r2SCAN+rVV10 run on free-standing (001) slab of monoclinic (P21/c) ZrO2 with 4 cation layers, bare (remark: not checked against measurements) finished: surface excess stress parallel to the cell edge of length 5.13 Å (positive values indicate tension) = 2.71 N/m, diagonal component of the surface stress tensor perpendicular to the 5.13 Å lattice vector (tension taken as positive) = 4.06 N/m, unsigned shear surface stress along the cell's 5.13 Å side = 5.30 N/m